Computed values

Nb₂AlC(101̄0)/YNiBi(110) | r²SCAN+rVV10 (remark: this method failed a lab check: work of separation) | work of separation 1.84 J/m²
tetragonal yttrium disilicide (103)/FeAl₃Si₂(100) | r²SCAN+rVV10 | work of separation 1.73 J/m² | shortest distance across 2.27 Å | contact potential -0.285 eV
F-43m BAs(110) on I-42m Cu2CdSiTe4(110) | r²SCAN+rVV10 | work of separation 0.595 J/m² | shortest distance across 2.12 Å | interface dipole 0.115 eV
molybdenum/InAlP₂(110) contact | r²SCAN with HSE06 band edges (remark: this method failed a lab check: a barrier's change between two contacts on one III–V crystal; this method failed a lab check: a barrier's change between two nitrides or other such compounds on Si or Ge) | electron barrier 0.970 eV | hole barrier 1.26 eV
aluminum antimonide (110)/lithium iodide (100) | r²SCAN+rVV10 | work of separation 0.320 J/m² | shortest distance across 2.72 Å | interface dipole 1.51 eV
yttrium niobate (221̄) on SrMg₂As₂(0001) | r²SCAN+rVV10 with HSE06 band edges | valence offset (film less substrate) -3.72 eV | conduction offset (film less substrate) -0.392 eV
gold(111)/ditellurium pentoxide (001) | r²SCAN+rVV10 (remark: this method failed a lab check: work of separation) | work of separation 0.521 J/m²
palladium monosilicide (101)/zinc pyrovanadate (111) | r²SCAN+rVV10 (remark: this method failed a lab check: work of separation) | work of separation 0.894 J/m²
Ga0.75In0.25As–ZnSe0.9375S0.0625 heterointerface grown on Ga0.75In0.25As(110) | HSE06 + spin-orbit coupling | hole barrier from the first layer into the second 0.938 eV | theoretical first layer's gap 0.880 eV | theoretical second layer's gap 2.10 eV
silver oxide (100) on tin diselenide (0001) | r²SCAN+rVV10 with HSE06 band edges | valence offset (film less substrate) 0.566 eV | conduction offset (film less substrate) 0.328 eV
P21/c LaTaO4(100) on P63/m Si3N4(10-10) | r²SCAN+rVV10 with HSE06 band edges | valence offset (film less substrate) -2.93 eV | conduction offset (film less substrate) -3.72 eV
2L-SnF₄ | r²SCAN+rVV10 | work of separation 0.519 J/m² | shear stiffness 59.6 GPa/nm | gap between the layers' outermost nuclei 0.051 Å
Pm-3m Sr3SnO(100) on Fm-3m TaN(100) | r²SCAN+rVV10 | work of separation 1.36 J/m² | shortest distance across 2.09 Å | contact potential -0.111 eV
a-Al₀.₈Si₀.₂O₀.₉₇N₀.₄₂ on a gallium nitride substrate | r2SCAN meta-GGA (remark: a learned potential made the glass) | insulator density 2.76 g/cm³ | insulator's optical permittivity 2.94
CoSi on Ga2AsSb(110) | r²SCAN with HSE06 band edges (remark: this method failed a lab check: a barrier's change between two contacts on one III–V crystal; this method failed a lab check: a barrier's change between two nitrides or other such compounds on Si or Ge) | electron barrier 0.135 eV | hole barrier 0.276 eV
Im-3m Nb(100) on Pm-3m BaZrO3(100), fit 2 | r²SCAN+rVV10 (remark: this method failed a lab check: work of separation) | work of separation 2.09 J/m²
a-GaYO₃ on a 4H-SiC substrate | r2SCAN meta-GGA (remark: a learned potential made the glass) | insulator density 4.96 g/cm³ | insulator's optical permittivity 3.52
silver(111)/Rb₂Se₃(110) | r²SCAN+rVV10 (remark: this method failed a lab check: work of separation) | work of separation 0.562 J/m²
xenon(111) on La₃TaO₇(110) | r²SCAN+rVV10 with HSE06 band edges | valence offset (film less substrate) -2.58 eV | conduction offset (film less substrate) -0.543 eV
PdCu₃(111) deposited on Ba₃As₂O₈(0001) | r²SCAN+rVV10 with HSE06 band edges (remark: this method failed a lab check: a barrier's change between two metals on one substrate) | electron barrier 3.26 eV | hole barrier 3.01 eV
palladium(111)/Sr-terminated strontium stannate (010) interface | r²SCAN+rVV10 | spacing 2.38 Å
Rb₂Se₃(010)/scandium fluoride (100) | r²SCAN+rVV10 | work of separation 0.867 J/m² | shortest distance across 2.61 Å | interface dipole -2.88 eV
ErAuSn(110)/sodium bromide (110), lattice match 2 | r²SCAN+rVV10 | work of separation 0.645 J/m² | shortest distance across 2.72 Å | interface dipole 1.10 eV
nickel ditelluride (0001)/actinium chloride (101̄0) | r²SCAN+rVV10 (remark: this method failed a lab check: work of separation) | work of separation 0.162 J/m²